Calculated properties

H_i in the interfacial region of GeO2 on Ge(001), 7.7 Å on the Ge side of interface 2, coordinated by 2 Ge at charge +1 and by 1 Ge at charge -1 by TASK (remark: one site in one model; a metastable level in HSE06; its depth differs with its charge; the same calculation in HSE06 missed its lab check) -> transition level above valence band of Ge (0/-1) 0.25 eV